Formula & Space group & Functional & Lowest q = 0 optical phonon frequency ν$_{opt}$ (minus sign if imaginary) [cm⁻¹] \\
\hline
Ti$_4$Ga$_5$Sn & P4/m & MACE-MPA-0 (machine-learned potential) & 100.7 \\
AuCoS2 & R-3m & PBEsol & 87.01 \\
CaCo$_4$Sn$_6$ & I$\bar{4}$2m & PET-OMat-S (machine-learned potential) & 60.55 \\
Co$_6$Ga$_5$Al & Cmmm & PBEsol & 116.5 \\
Ba$_3$Sr$_2$In$_4$ & P$\bar{3}$m1 & MACE-MPA-0 (machine-learned potential) & 33.43 \\
SrSnS$_2$ & P2$_1$/m & PET-OMat-S (machine-learned potential) & 44.28 \\
MgHf$_4$Zn & P4/mmm & PBEsol & 59.67 \\
RbKCdO$_2$ & I4mm & SevenNet-l3i5 (machine-learned potential) & 64.18 \\